Formula  Symmetry  Case  Method  Result
trigonal Al3Ni2Ru4Ti3  P3m1  -  PBEsol  mean density of states in a window of roughly ±0.4 eV centred on EF 0.523 states/eV per atom; relative energy vs. the P-3m1 ordering with 67% heteroatomic pairs 4.876 meV atom⁻¹
orthorhombic Nb2CaSrO6  Pmn2_1  +1.5% uniaxial strain parallel to [010]  r2SCAN  mean density of states in a window of roughly ±0.4 eV centred on EF 0.302 states/eV per atom; strain energy Es 1.417 meV atom⁻¹; applied uniaxial stress (σ > 0 for tension) 2.613 GPa
orthorhombic OsP  Pnma  -  PBEsol  mean density of states in a window of roughly ±0.4 eV centred on EF 0.644 states/eV per atom
Fe2Ag3Ge  P63/mmc  -  r2SCAN  mean density of states in a window of roughly ±0.4 eV centred on EF 0.655 states/eV per atom; electron spin polarization in an energy window around EF -61.63 %; largest on-site spin moment 3.272 μ_B